Computed values

Calculations on a (010)-oriented orthorhombic RuNi$_{5}$ surface (space group Pmmn) (3.7 Å thick film) with r2SCAN+rVV10 yield a work function Φ of 4.33 eV. With hybrid DFT (HSE06), we obtain for orthorhombic Ag$_{2}$CuZn$_{3}$ (space group Cmmm) a DOS within ~0.4 eV of E$_{F}$ of 0.207 states/eV per atom. With DFT (LDA), we obtain for a (010) surface slab of Ca$_{2}$MnO$_{4}$ (dicalcium manganate) (~14 Å thick, indexed on the ordered crystal's axes) a VBM depth below vacuum of 4.41 eV. With HSE12s, we obtain for tetragonal NiZnGa (space group P4$_{2}$/mmc) a DOS within ~0.4 eV of E$_{F}$ of 0.261 states/eV per atom. Calculations on Li$_{Zn}$ in hexagonal NaZnP (space group P6$_{3}$/mmc) (1-in-8 replacement) with DD-RSH-CAM (remark: doubtful: a missing or small moment may come from starting with too little spin, or none) yield a computed maximum bandgap in the neighbourhood of the Fermi energy of 1.785 eV, a net spin magnetic moment per cell of 0.000 Bohr magnetons and a largest local magnetic moment (spin contribution) of 0.000 Bohr magnetons. Calculations on Sb$_{Ge}$ (site 1 of 3) in orthorhombic La$_{2}$Pt$_{3}$HfGe$_{4}$ (space group C222) (1-in-12 replacement) with hybrid DFT (HSE06) (remark: doubtful: it includes the strain energy of another functional's geometry) yield a ΔE$_{sub}$ of 0.53 eV. With DFT (LDA), we obtain for a neutral O interstitial in YCu7O12 (space group Im-3) (40-atom cell, from the pure elements) (remark: doubtful: it includes the strain energy of another functional's geometry) a defect formation enthalpy ΔH$_{f}$ of 1.73 eV. With DFT (LDA), we obtain for Sb$_{Se}$ in tetragonal KNa$_{4}$CuO$_{2}$Se (space group P4/mmm) (1-in-4 replacement) (remark: doubtful: it includes the strain energy of another functional's geometry) a ΔE$_{sub}$ of 2.94 eV. Calculations on P substituting for O (2-fold site) in In2Ge2O7 (space group Fd-3m) (1 in 28) with hybrid DFT (HSE06) (remark: doubtful: it includes the strain energy of another functional's geometry) yield a ΔE$_{sub}$ of 6.78 eV. With DFT (r2SCAN), we obtain for a (110)-oriented tetragonal Sc$_{3}$Ru$_{2}$Pt surface (space group P4/mmm) (9.1 Å thick film) an average nearest-neighbor distance of 2.706 Å, a geometric slab thickness excluding atomic radii of 6.881 Å and a shortest interatomic contact of 2.657 Å. With DFT-PBEsol, we obtain for Hg$_{Zn}$ in tetragonal Pd$_{8}$Zn$_{2}$P (space group P4/mmm) (1-in-8 replacement) a DOS within ~0.4 eV of E$_{F}$ of 0.680 states/eV per atom. With DFT-PBEsol, we obtain for a neutral In vacancy (next to 11 In and 1 Sr) in SrIn8 (space group I4/mmm) (27-atom cell) a DOS within ~0.4 eV of E$_{F}$ of 0.450 states/eV per atom. Calculations on the (100) surface of Ta4AlGe (space group I422) (6.2 Å film) with DFT (r2SCAN) yield an average nearest-neighbor distance of 2.568 Å, a geometric slab thickness excluding atomic radii of 4.322 Å and a shortest interatomic contact of 2.557 Å. With DFT (r2SCAN), we obtain for tetragonal CaPdIn$_{6}$ (space group P4/mmm) a calculated density of 6.831 g/cm^3, an average nearest-neighbor distance of 2.873 Å and an average nearest-neighbor distance around Pd (CN = 8) of 2.787 Å. With optB88-vdW, we obtain for Sb$_{Rh}$ in tetragonal NbRh (space group P4/mmm) (1-in-16 replacement) a DOS within ~0.4 eV of E$_{F}$ of 0.788 states/eV per atom. With HISS, we obtain for a (010)-oriented orthorhombic YNbN$_{2}$O surface (space group Pmc2$_{1}$) (18.5 Å thick film) a VBM depth below vacuum of 6.20 eV. With DFT (r2SCAN), we obtain for neutral Co$_{Cu}$ in cubic Co$_{7}$Cu (space group Fm-3m) (Cu-rich environment, 32 atoms per supercell) a defect formation enthalpy ΔH$_{f}$ of -0.74 eV. Calculations on a neutral In vacancy (site 3 of 7) in In7GaPAs7 (space group P1) (32-atom cell) with DFT (LDA) (remark: doubtful) yield a net spin magnetic moment per cell of 0.001 Bohr magnetons and a largest local magnetic moment (spin contribution) of 0.000 Bohr magnetons. With DFT (r2SCAN), we obtain for orthorhombic W$_{9}$Sn$_{2}$Pt$_{16}$ (space group Immm) (small pair separation) a shortest Sn–Sn distance of 2.936 Å. With HISS, we obtain for LaPdGe2 (space group Cmcm) a DOS within ~0.2 eV of E$_{F}$ of 0.293 states/eV per atom. Calculations on a (11-20)-oriented trigonal Pb$_{2}$CdSTe$_{2}$ surface (space group P-3m1) (10.8 Å thick film) with DFT-PBEsol yield a computed bandgap energy of 0.76 eV. With DFT (r2SCAN), we obtain for Ru substituting for Si in C54 TiSi2 (space group Fddd) (1 in 24) a cell parameter a of 4.795 Å, a cell length b of 8.206 Å, a lattice constant c of 8.564 Å, a doped-site bond distance d$_{avg}$, averaged over the 10 nearest neighbours of 2.655 Å and a volumetric strain based on volume per atom of 0.573 %. With DFT-PBEsol, we obtain for Fe substituting for Ge in Ti2GeO6 (space group C2/c) (1 in 4) a net spin magnetic moment per cell of 4 Bohr magnetons and a largest local magnetic moment (spin contribution) of 2.754 Bohr magnetons. Calculations on neutral V$_{Ti}$ in hexagonal ordered TiW$_{0.5}$Mo$_{0.5}$Te$_{4}$ (space group P-6m2) (calculated in a cell of 48 atoms) with hybrid DFT (HSE06) yield a DOS within ~0.4 eV of E$_{F}$ of 0.136 states/eV per atom. Calculations on a (010)-oriented orthorhombic La$_{2}$Cu$_{2}$O$_{5}$ surface (space group Pbam) (20.8 Å thick film) with MACE-MPA-0 (machine-learned potential) yield a surface energy per unit area of 0.49 J/m². Calculations on Sb4CuNiC2S4 (space group Cm) with optPBE-vdW yield a DOS within ~0.4 eV of E$_{F}$ of 0.445 states/eV per atom. With hybrid DFT (HSE06), we obtain for Y substituting for Pd in pyrite-type PdN2 (space group Pa-3) (1 in 8) a computed energy gap between occupied and unoccupied states of 0.000 eV. With r2SCANh, we obtain for Ga$_{In}$ in tetragonal Ag$_{2}$InBSe$_{4}$ (space group I-4) (1-in-4 replacement) a computed maximum bandgap in the neighbourhood of the Fermi energy of 1.616 eV and a computed energy gap between occupied and unoccupied states of 1.616 eV. Calculations on neutral Ir$_{Mn}$ in tetragonal MnIr$_{3}$ (space group I4/mmm) (calculated in a cell of 32 atoms) with DFT-PBEsol yield a DOS within ~0.4 eV of E$_{F}$ of 0.913 states/eV per atom, a spin polarization ratio near the Fermi energy of 2.76 %, a net spin magnetic moment per cell of 1.475 Bohr magnetons and a largest local magnetic moment (spin contribution) of 2.519 Bohr magnetons. Calculations on a (100)-oriented tetragonal Ta$_{3}$Ge$_{2}$ surface (space group P4/mbm) (6.8 Å thick film) with DFT-PBEsol yield a surface energy per unit area of 2.36 J/m². With r2SCAN+D3(BJ), we obtain for S$_{Se}$ in rhombohedral Sb$_{2}$Se$_{2}$Te (space group R-3m) (1-in-14 replacement) a ΔE$_{sub}$ of 0.01 eV. Calculations on monoclinic Cu$_{3}$AgBi$_{2}$O$_{6}$ (space group P2$_{1}$/c) with AM05 (remark: doubtful: it includes the strain energy of another functional's geometry) yield a ΔH$_{mix}$ relative to Ag$_{2}$BiO$_{3}$ (Pc) and Cu$_{2}$BiO$_{3}$ (Pc) of -19.50 meV per atom.